[TASK] wurtzite MgTe (P63mc): harmonic average of the effective mass of holes over crystal directions = 0.613 m_0
[vdW-DF-C09] monoclinic Ba1 O6 Ta2 (C2/m) (remark: doubtful): harmonic average of the effective mass of holes over crystal directions = 1.201 m_0
[r²SCAN+D3(BJ)] monoclinic C₁₀H₁₀Br₄N₂Zn (P2₁/c) (remark: doubtful): harmonic average of the effective mass of holes over crystal directions = 8.745 m_0
[SCAN+rVV10] monoclinic Al1 Ga3 N2 P2 (Pm): harmonic average of the effective mass of holes over crystal directions = 0.416 m_0, median energy of optical transitions = 5.579 eV
[DFT-PBEsol] orthorhombic Cl2 Li5 P1 S4 (Amm2), -3% uniaxial deformation along [010]: harmonic average of the effective mass of holes over crystal directions = 1.136 m_0, elastic strain energy = 2.249 meV atom⁻¹, uniaxial stress σ (positive in tension) = -1.218 GPa
[DFT-PBEsol] rhombohedral As1 Cl6 Li2 Rb1 (R3̄) (remark: doubtful): harmonic average of the effective mass of holes over crystal directions = 3.514 m_0
[r²SCAN+D3(BJ)] triclinic Br4 C4 S3 (P1̄), external pressure of 2 GPa: harmonic average of the effective mass of holes over crystal directions = 2.572 m_0
[optPBE-vdW] Zn4SnSiO8 (P3m1): harmonic average of the effective mass of holes over crystal directions = 1.564 m_0
[DFT-r2SCAN] Pb2SiTeSe3 (P21/m), on the lattice of Ba2SiTeSe3: harmonic average of the effective mass of holes over crystal directions = 1.144 m_0
[DFT-r2SCAN] monoclinic As1 F1 O4 Sn1 (C2/m): harmonic average of the effective mass of holes over crystal directions = 2.653 m_0
[DFT-r2SCAN] monoclinic Ba2 Ge1 S8 Sn1 Sr2 (Pm): harmonic average of the effective mass of holes over crystal directions = 0.669 m_0
[DFT-r2SCAN] cubic Ge1 Hf1 O3 (Pm3̄m), external pressure of 9 GPa (remark: doubtful): harmonic average of the effective mass of holes over crystal directions = 1.613 m_0